DFT results

[DFT-r2SCAN] hexagonal HfPtGa [P-62m, #189]: spectral width of the indefinite-permittivity range = 0.62 eV, ⟨ε_2^inter⟩ (800–2500 nm) = 14
[DFT-r2SCAN] monoclinic Mg3Au2Zn4 [C2/m, #12]: spectral width of the indefinite-permittivity range = 0.00 eV, ⟨ε_2^inter⟩ (800–2500 nm) = 38
[DFT-r2SCAN] tetragonal Ca2Pd3GeSi4 [P-4m2, #115]: spectral width of the indefinite-permittivity range = 0.00 eV, ⟨ε_2^inter⟩ (800–2500 nm) = 35
[DFT-r2SCAN] orthorhombic IrAgZn6 [Pmm2, #25]: spectral width of the indefinite-permittivity range = 0.00 eV, ⟨ε_2^inter⟩ (800–2500 nm) = 38
[r2SCAN+rVV10] trigonal Ni2InTe3 [P-3m1, #164]: spectral width of the indefinite-permittivity range = 0.00 eV, ⟨ε_2^inter⟩ (800–2500 nm) = 42
[DFT-r2SCAN] SrNi2Rh3 [P6/mmm]: spectral width of the indefinite-permittivity range = 0.00 eV, ⟨ε_2^inter⟩ (800–2500 nm) = 55
[DFT-r2SCAN] orthorhombic Ca2RhCuGa [Imm2, #44]: spectral width of the indefinite-permittivity range = 0.00 eV, ⟨ε_2^inter⟩ (800–2500 nm) = 29
[DFT-r2SCAN] monoclinic Sr2CuAu6Al [C2/m, #12]: spectral width of the indefinite-permittivity range = 0.00 eV, ⟨ε_2^inter⟩ (800–2500 nm) = 36
[DFT-r2SCAN] Mg3Zn8In [P3m1]: spectral width of the indefinite-permittivity range = 0.00 eV, ⟨ε_2^inter⟩ (800–2500 nm) = 96
[DFT-r2SCAN] monoclinic Sr2GaGe3 [Cm, #8]: spectral width of the indefinite-permittivity range = 0.00 eV, ⟨ε_2^inter⟩ (800–2500 nm) = 9.1
[DFT-r2SCAN] tetragonal Ba2PdCu3Sn4 [P-4m2, #115]: spectral width of the indefinite-permittivity range = 0.00 eV, ⟨ε_2^inter⟩ (800–2500 nm) = 31
[r2SCAN+U] tetragonal BaNdCo2O5 [P4/mmm, #123]: spectral width of the indefinite-permittivity range = 0.92 eV, ⟨ε_2^inter⟩ (800–2500 nm) = 1.6